At the r2SCAN+U level, monoclinic Ba2Ni(OH)6 in P21/c, monoclinic shows a magnitude of e²qQ/h at the Ni site of 22.0 MHz and a highest ν_NQR(Ni) of 11.2 MHz.

At the DFT-r2SCAN level, monoclinic CaNbF6 in C2, monoclinic shows a magnitude of e²qQ/h at the Nb site of 93.7 MHz and a highest ν_NQR(Nb) of 15.6 MHz.

According to DFT-r2SCAN, tetragonal BaMg2CoGa in P4/mmm, tetragonal has a magnitude of e²qQ/h at the Mg site of 15.8 MHz, a highest ν_NQR(Mg) of 4.60 MHz, a Co-site V_zz of 1.06 ×10²¹ V/m², a (V_xx − V_yy)/V_zz at the Co site of 0.00, a magnitude of e²qQ/h at the Co site of 10.8 MHz and a highest ν_NQR(Co) of 2.31 MHz.

According to DFT-r2SCAN, NiV2S4 in C2/m has a magnitude of e²qQ/h at the V site of 1.86 MHz and a highest ν_NQR(V) of 0.360 MHz.

According to r2SCAN+U, monoclinic La2CuIrO6 in C2/m, monoclinic has a magnitude of e²qQ/h at the Cu site of 82.5 MHz and a highest ν_NQR(Cu) of 41.3 MHz.

According to DFT-r2SCAN, monoclinic Ba2AuAl2 in C2/c, monoclinic has a magnitude of e²qQ/h at the Al site of 6.76 MHz and a highest ν_NQR(Al) of 1.93 MHz.

According to r2SCAN+U, LiCaPuF8 in C2 has a magnitude of e²qQ/h at the Ca site of 1.73 MHz and a highest ν_NQR(Ca) of 0.370 MHz.

At the DFT-r2SCAN level, monoclinic TiNb6Mo2 in C2/m, monoclinic shows a magnitude of e²qQ/h at the Mo site of 0.791 MHz and a highest ν_NQR(Mo) of 0.228 MHz.

At the r2SCAN+U+rVV10 level, triclinic C2H18CoN2O12S2 in P-1, triclinic shows a magnitude of e²qQ/h at the S site of 1.84 MHz and a highest ν_NQR(S) of 0.975 MHz.

At the DFT-r2SCAN level, CeRuB2 in Pnma shows a magnitude of e²qQ/h at the B site of 0.349 MHz and a highest ν_NQR(B) of 0.195 MHz.

According to DFT-r2SCAN, Be2(BO3)(OH) in Pbca has a magnitude of e²qQ/h at the B site of 2.54 MHz and a highest ν_NQR(B) of 1.27 MHz.

At the DFT-r2SCAN level, monoclinic Tl3Mn2ScSe6 in C2/m, monoclinic shows a magnitude of e²qQ/h at the Sc site of 3.81 MHz and a highest ν_NQR(Sc) of 0.769 MHz.